According to r²SCAN on HSE06 geometries, the complex formed by vanadium at the silicon position and a silicon antisite on the carbon site in 4H-SiC (4H polytype, charge -1, spin 1, on the quasi-cubic site of C and the quasi-cubic site of Si, about C3v symmetry, nucleus: V with 4 C at 2.00 to 2.42 Å and 4 Si at 2.28 to 2.65 Å, part of the defect and with the most spin) (remark: transition-metal guests' couplings missed their lab check; the orbital term is left out, and may be large) has an isotropic ⁵¹V hyperfine coupling a of -8.05 MHz and an axial ⁵¹V hyperfine coupling b (A∥ = a + 2b) of 34.3 MHz.